Ca3SbBr3 in Pm-3m, cubic / r²SCAN / computed smallest direct gap: 1.999 eV